Computed values

## N on O's site in amorphous Ga-Zn oxide (Ga:Zn = 1:5), at an O site originally bonded to Zn at 1.85 Å, Zn at 1.94 Å, Zn at 2.02 Å, Zn at 2.44 Å, Fermi level at the conduction band minimum, against ½N2 and ½O2
HSE06 (relaxed in HSE06) results
remark: a learned potential made the glass; not checked against measurements, and a related check on crystals missed; one site in one model; includes a lasting rearrangement of the glass
formation energy (charge 0): 4.17 eV
formation energy (charge -1): 3.24 eV

## cyclo[C(CF3)CHC(CF3)OSiHO] adsorbed on Ir(111)
optB88-vdW//rev-vdW-DF2 results
remark: the same calculation in rev-vdW-DF2 missed its lab check
formation energy (against HF(g), CH4(g), H2O(g), SiH4(g) and H2(g)): 5.39 eV

## one F atom replacing one O atom in amorphous In-Ga-Zn oxide (In:Ga:Zn atomic ratio 3:1:1), mean over sites, Fermi level at the conduction band minimum, against ½F2 and ½O2
DD-PBE0 results
remark: a learned potential made the glass; not checked against measurements; some sites trap no further electrons
formation energy (charge +1): -0.98 eV

## TiCp2 adsorbed on N/Ti-terminated TiN(100)
r2SCAN+rVV10//rev-vdW-DF2 results
remark: the same calculation in rev-vdW-DF2 missed its lab check
formation energy (against Ti(s), CH4(g) and H2(g)): 10.75 eV

## Rh(cyclo[CCHCHCHCH])(cod) adsorbed on Rh(211), cod: 1,5-cyclooctadiene
RPBE//rev-vdW-DF2 results
remark: the same calculation in rev-vdW-DF2 missed its lab check
formation energy (against Rh(s), CH4(g) and H2(g)): 14.98 eV

## NH2 adsorbed on the (10-12) facet of NbSi2 with Si as the terminating layer
rev-vdW-DF2 results
remark: this method missed its lab check
formation energy (against NH3(g) and H2(g)): -1.27 eV

## Ta(CH3O) adsorbed on the (10-12) facet of TaSi2 with Si as the terminating layer
r2SCAN+rVV10//rev-vdW-DF2 results
remark: the same calculation in rev-vdW-DF2 missed its lab check
formation energy (against Ta(s), CH4(g), H2O(g) and H2(g)): -0.43 eV

## one F atom replacing one O atom in amorphous In-Ga-Zn oxide (In:Ga:Zn atomic ratio 1:3:2), mean over sites, Fermi level at the conduction band minimum, against ½F2 and ½O2
DD-PBE0 results
remark: a learned potential made the glass; not checked against measurements; some of its traps are shallow in r2SCAN, and may ionise in a larger cell
formation energy (charge -1): 0.03 eV

## CH2CCH adsorbed on the Ni/Si-terminated NiSi(111) surface
optB88-vdW//rev-vdW-DF2 results
remark: the same calculation in rev-vdW-DF2 missed its lab check
formation energy (against CH4(g) and H2(g)): 2.76 eV

## Ti(CH3)CpCl2 adsorbed on Al-terminated Al3Ti(110)
rev-vdW-DF2 results
remark: this method missed its lab check
formation energy (against Ti(s), CH4(g), HCl(g) and H2(g)): 1.94 eV

## Mo(cyclo[CCHCHCHCH])(CH2CHCH2)(CO)2 adsorbed on Mo(321)
r2SCAN+rVV10//rev-vdW-DF2 results
remark: the same calculation in rev-vdW-DF2 missed its lab check
formation energy (against Mo(s), CH4(g), H2O(g) and H2(g)): 7.52 eV

## molecule of N2 occupying an interstice in an amorphous oxide of In and Ga in the atomic ratio 1:1, site beside a cavity, molecular N2 when q = 0, metal-bonded through only one N, N–In bond length 2.50 Å, n-type limit with EF at the CBM, vs. N2 gas
r2SCAN results
remark: a learned potential made the glass; not checked against measurements; without dispersion; one site in one model
formation energy (charge 0): 1.15 eV

## oxygen vacancy (V_O) close to the interface between amorphous HfO2 and amorphous In3GaZn2O8, 0.7 Å from interface 2 in a-In3GaZn2O8, coordinated by 1 Hf and 3 In, EF at the a-In3GaZn2O8 VBM, chemical potential referenced to O2 molecules
HSE06 results
remark: one site in one model; not converged with the cell's size; a lower structure may be missing; not checked against measurements
formation energy (charge +2): -1.48 eV

## CH3CH2CHC adsorbed on Ni(111)
rev-vdW-DF2 results
remark: this method missed its lab check
formation energy (against CH4(g) and H2(g)): 2.94 eV

## CNH2/Ru(10-15)
rev-vdW-DF2 results
remark: this method missed its lab check
formation energy (against CH4(g), NH3(g) and H2(g)): 0.35 eV

## H interstitial in amorphous InGaZnO4 (cooling rate 270 K/ps), averaged across sites, EF at the CBM, relative to half the H2 energy
HSE06 results
remark: a learned potential made the glass; not checked against measurements
formation energy (charge +1): -0.69 eV
formation energy (charge -1, counting only the hydride at -1): 0.89 eV

## W(CH2)/W(110)
rev-vdW-DF2 results
remark: this method missed its lab check
formation energy (against W(s), CH4(g) and H2(g)): 1.73 eV

## BN(C(CH3)(NCH(CH3)2))(CH(CH3)2)* on Co(0001)
RPBE//rev-vdW-DF2 results
remark: the same calculation in rev-vdW-DF2 missed its lab check
formation energy (against BH3(g), NH3(g), CH4(g) and H2(g)): 7.29 eV

## cyclo[CH2CH2CH2CH2CH2CH] adsorbed on the mixed Ru/Si-terminated (110) surface of CsCl-type RuSi
optB88-vdW//rev-vdW-DF2 results
remark: the same calculation in rev-vdW-DF2 missed its lab check
formation energy (against CH4(g) and H2(g)): 3.88 eV

## one F atom replacing one O atom in amorphous In-Ga-Zn oxide (In:Ga:Zn atomic ratio 1:2:1), original site bonds O–Ga 1.85 Å, O–Zn 1.94 Å, O–In 2.27 Å, EF = E_CBM, chemical potentials from ½F2 and ½O2
HSE06 results
remark: a learned potential made the glass; not checked against measurements; one site in one model
formation energy (charge +1): -0.95 eV
formation energy (charge -1): 0.35 eV

## Si-terminated NiSi2(111) slab carrying adsorbed Ni(CH3N(CH3)CHCH(CH3)O)
rev-vdW-DF2 results
remark: this method missed its lab check
formation energy (against Ni(s), CH4(g), H2O(g), NH3(g) and H2(g)): 2.94 eV

## cyclo[CH(SiH2)CHCHCHCH] adsorbed on Si/Ti-terminated C54-TiSi2(131) (axes a < b < c)
optB88-vdW//rev-vdW-DF2 results
remark: the same calculation in rev-vdW-DF2 missed its lab check; an adsorbate has partly split; some starts fell apart, so it may be short-lived
formation energy (against SiH4(g), CH4(g) and H2(g)): 3.99 eV

## Mo((CH3)3CN)2(N(CH3)2)(NH2) adsorbed on Mo/N-terminated β-Mo2N(001)
rev-vdW-DF2 results
remark: this method missed its lab check
formation energy (against Mo(s), CH4(g), NH3(g) and H2(g)): 2.51 eV

## Ta(CH3OH)(CH3O)2N/ε-TaN(10-11) (N-terminated surface)
RPBE//rev-vdW-DF2 results
remark: the same calculation in rev-vdW-DF2 missed its lab check
formation energy (against Ta(s), CH4(g), H2O(g), NH3(g) and H2(g)): -0.05 eV

## O interstitial in amorphous In-Ga-Zn-O (In:Ga:Zn = 2:3:1), peroxide site, distances for charge 0: r(In–O_a) = 2.10, 2.13 Å, r(Ga–O_b) = 1.91 Å, r(In–O_b) = 2.33 Å, EC − EF = 0, ref. ½O2
HSE06 (relaxed in HSE06) results
remark: a learned potential made the glass; not checked against measurements, and a related check on crystals missed; one site in one model; a lower form of another sort isn't counted
formation energy (charge -1): 0.45 eV

## atomic Al adsorbed on Al/Ni-terminated NiAl(110)
rev-vdW-DF2 results
remark: this method missed its lab check
formation energy (against Al(s)): 0.18 eV

## interstitial O in amorphous In-Ga-Zn oxide (In:Ga:Zn = 1:3:6), at a site where it rests at charge 0 as a peroxide ion, with O bonded to Ga at 1.94 Å, Ga at 1.97 Å, Zn at 2.35 Å, and O bonded to Zn at 2.06 Å, Zn at 2.32 Å, Zn at 2.49 Å, Fermi level at the conduction band minimum, against ½O2
HSE06 results
remark: a learned potential made the glass; not checked against measurements, and a related check on crystals missed; a single hole may be bound too weakly; one site in one model; a lower form of another sort isn't counted
formation energy (charge -1): 0.21 eV

## TiHBr3 adsorbed on Al-terminated γ-TiAl(110)
r2SCAN+rVV10//rev-vdW-DF2 results
remark: the same calculation in rev-vdW-DF2 missed its lab check; the slab's lower magnetic state isn't used
formation energy (against Ti(s), HBr(g) and H2(g)): -6.52 eV

## one F atom replacing one O atom in amorphous In-Ga-Zn oxide (In:Ga:Zn atomic ratio 5:1:6), mean over sites, Fermi level at the conduction band minimum, against ½F2 and ½O2
HSE06 results
remark: a learned potential made the glass; not checked against measurements; some sites trap no further electrons; some of its traps are shallow in r2SCAN, and may ionise in a larger cell
formation energy (charge -1): 0.57 eV

## SiH2Cl adsorbed at the (011) face of IrSi with Si termination (axis convention b < a < c)
rev-vdW-DF2 results
remark: this method missed its lab check
formation energy (against SiH4(g), HCl(g) and H2(g)): -2.43 eV

## a-In-Zn-O (In:Zn = 1:2) containing an F_i defect, site of a twofold-coordinated fluoride anion at charge -1, F–In distances of 2.19 and 2.34 Å, Fermi energy at the conduction band edge, with respect to ½F2
HSE06 (relaxed in HSE06) results
remark: a learned potential made the glass; not checked against measurements; one site in one model
formation energy (charge -1): -3.31 eV

## O interstitial in amorphous In-Ga-Zn-O (In:Ga:Zn = 1:1:2), averaged across sites, EF at the CBM, relative to half the O2 energy
DD-PBE0 results
remark: a learned potential made the glass; not checked against measurements, and a related check on crystals missed
formation energy (charge 0): 0.91 eV
formation energy (charge -2): -1.94 eV